Computed values

compound	case	functional	remark	IR intensity per cell with the field normal to the surface [km/mol]
dehydrated amorphous SiO2 with strained, exposed Si and a free OH density of 1.4 nm⁻²	band of the Si-O stretch of OH bonded to Si (mixed with the motion of the slab's own bonds; 2 modes per cell), slab model with a cell area of 1.5 nm²	r²SCAN+rVV10	not checked against measurements; one small patch, and a learned potential made the glass	32
clean Si(111)-2×2 with adatoms	band of the bend of SiH bonded to four Si (2 modes per cell) at the reacting site after the step SnH4(g) → SnH3* + H* (at an adatom and the nearest rest atom (bare Si and bare Si)), slab model with a cell area of 1.5 nm²	r²SCAN+rVV10	not checked against measurements; this method's intensities are noisy on Si and Ge, and weak ones by twofold or more; the product may have lower forms	0.7
β-Si3N4(0001) with 6.0 NH2 and 6.0 NH per nm²	band of the N-H stretch of weakly hydrogen-bonded NH bonded to two Si (one mode per cell) at the reacting site before the step N-MoF5* + NH3 → N-MoF4(NH2)* + HF (earlier: MoF6 binds at N-H and loses F as HF; one surface proton had also moved), 1.5 nm² cell	r²SCAN+rVV10	not checked against measurements	13